| crystal | symmetry | system | method | remark | result |
|---|---|---|---|---|---|
| orthorhombic Mo1 Ti1 | Cmmm | (010)-oriented surface, 9.3 Å thick | LDA | - | average DOS within approximately ±0.2 eV of the Fermi level 1.058 states/eV per atom |
| PtNiSi2 | P4mm | (110) surface, 6.9 Å film | WC | - | average DOS within approximately ±0.2 eV of the Fermi level 0.272 states/eV per atom |
| cubic tellurium (Te) | Pm-3m | (001)-oriented surface, 16.0 Å thick | LDA | - | average DOS within approximately ±0.2 eV of the Fermi level 0.632 states/eV per atom |
| WNi4 | I4/m | (110) surface, 4.0 Å film | vdW-DF | - | average DOS within approximately ±0.2 eV of the Fermi level 1.202 states/eV per atom |
| monoclinic Mo1 N1 W1 | P2/m | (110)-oriented surface, 4.9 Å thick | PBEsol | doubtful | average DOS within approximately ±0.2 eV of the Fermi level 0.499 states/eV per atom |
| cubic Cd1 Pt3 | Pm-3m | - | vdW-DF-C09 | - | average DOS within approximately ±0.2 eV of the Fermi level 0.990 states/eV per atom |
| MgCuSn | F-43m | (110) surface, 8.7 Å film | PBEsol | doubtful | average DOS within approximately ±0.2 eV of the Fermi level 0.552 states/eV per atom |
| Ge1 Si1 W1 | - | thin (010)-oriented layer, thickness ≈ 8 Å, indexed as {001} in the underlying tetragonal cell | r²SCAN | - | average DOS within approximately ±0.2 eV of the Fermi level 0.516 states/eV per atom |
| TiSi | - | (010) film, about 10 Å thick, with Mo for the outermost Ti | SCAN | - | average DOS within approximately ±0.2 eV of the Fermi level 0.798 states/eV per atom |
| AuCuSn2 | - | (010) film, about 11 Å thick ({0001} on the underlying hexagonal axes), with In for the outermost Sn | r²SCAN | doubtful | average DOS within approximately ±0.2 eV of the Fermi level 0.520 states/eV per atom |
| tetragonal copper(II) oxide (CuO) | P42/mmc | (101)-oriented surface, 7.5 Å thick | LDA | - | average DOS within approximately ±0.2 eV of the Fermi level 0.682 states/eV per atom |
| Pt2Mo-type VNi2 | Immm | (001) surface, 3.8 Å film | PBEsol | - | average DOS within approximately ±0.2 eV of the Fermi level 2.020 states/eV per atom |
| tetragonal ordered Zr0.5Ti0.5S | P4mm | (110)-oriented surface, 7.4 Å thick | LDA | - | average DOS within approximately ±0.2 eV of the Fermi level 0.760 states/eV per atom |
| CoAg | - | (11-20) film, about 8 Å thick ({110} on the underlying cubic axes), with Ru for the outermost Ag | PBE | - | average DOS within approximately ±0.2 eV of the Fermi level 1.227 states/eV per atom; spin polarization around the Fermi energy -73.27 %; largest local magnetic moment (spin contribution) 1.973 μ_B |
| monoclinic Co2 Ni1 Si2 V1 | P21/m | (010)-oriented surface, 5.3 Å thick | PBE | - | average DOS within approximately ±0.2 eV of the Fermi level 1.000 states/eV per atom |
| tetragonal cobalt disilicide (CoSi2) | P4/mmm | (110)-oriented surface, 3.8 Å thick | PBEsol | - | average DOS within approximately ±0.2 eV of the Fermi level 0.643 states/eV per atom; largest local magnetic moment (spin contribution) 0.000 μ_B |